First-principles data

Crystal, System, Method, Remark, Result
"initially bare NiAl(110), after adsorbing 13.0 S per nm²", 0.92 nm² cell, r2SCAN+rVV10, "a rebuilt layer, which a real surface needn't reach", "avg. Bader partial charge prior to modification, surface Al binding 2 added S 1.51 e; average Bader charge on surface Al atoms with 2 added S, after surface modification 1.99 e; starting mean length of the surviving Al–Ni back bonds at surface Al to which 2 added S will be bonded 2.504 Å; mean Al–Ni back-bond length after modification, intact back bonds of surface Al bonded to 2 added S 2.620 Å"
H3PO4-assisted hydrolysis of the Si–O bond in Si(OH)3-OGa(OH)2(H2O) (gallium silicate cluster model) in aqueous solution, "3 further explicit waters, etchant at 1 mol/L, associative path", ωB97M-V/SMD//B3LYP-D4, "this method missed its lab check; the change with temperature is unreliable; the metal has fewer neighbors than in many solids, so may react far more easily than its film; the metal may hold too few waters; forms with a further bridge, which can be much lower, were left out", "ΔG‡(80 °C, largest rise from reactants or any earlier minimum) 71.9 kJ mol⁻¹; log10 of the Eyring rate constant per bond (s⁻¹) at 80 °C and 1 M etchant 2.2; ΔG‡(160 °C, largest rise from reactants or any earlier minimum) 87.8 kJ mol⁻¹; log10 of the Eyring rate constant per bond (s⁻¹) at 160 °C and 1 M etchant 2.4"